Calculated properties

Within r2SCAN, the (100) surface of Y3HfInAlSi4 (space group Pm) is found to have a surface energy σ of 1.04 J m-2.

Within r2SCAN, the (103) surface plane of β-Ir2PrSi2 is found to have a surface energy σ of 1.69 J m-2.

The (10-14) surface of Y2ThGe4Si8O4 (space group R-3m) was studied in r2SCAN, where its surface energy σ equals 1.29 J m-2.

The (10-12) surface plane of Ca3Mg6Si5 (space group P63/m, hexagonal) was studied in r2SCAN, where its surface energy σ equals 0.98 J m-2.